compound & system & functional & d$_{min}$(C–Rh), adsorbate C to surface Rh [angstrom] & d$_{min}$(O–Rh), adsorbate O to surface Rh [angstrom] & intramolecular C–H bond length of the adsorbed species [angstrom] & intramolecular C–O bond length of the adsorbed species [angstrom] \\
\hline
HCO adsorbed on CO-precovered Rh(111) with 6.0 CO per nm² & periodic surface cell of 1.01 square nanometres & rev-vdW-DF2 & 2.13 & 2.08 & 1.11 & 1.28 \\